First-principles data

formula & space group & case & method & result \\
\hline
Cu$_4$W$_3$NbTi$_4$ & P-1, No. 2 & under 5 GPa & r²SCAN & longest Nb bond length in the first coordination shell 3.152 angstrom; volume change -2.594 % \\
Cu$_2$Ni$_3$Co$_3$Nb$_4$ & Pm, No. 6 & (001) biaxial strain, ε = +1.6% & r²SCAN & longest Nb bond length in the first coordination shell 3.025 angstrom; strain perpendicular to the (001) plane -1.196 % \\
CuFeNb$_3$ & Fmmm, No. 69 & (001) biaxial strain, ε = -1.5% & r²SCAN & longest Nb bond length in the first coordination shell 3.234 angstrom; strain perpendicular to the (001) plane 1.904 % \\
NbPt3 & P21/m & at 10 GPa & r²SCAN & longest Nb bond length in the first coordination shell 2.822 angstrom; volume change -3.304 % \\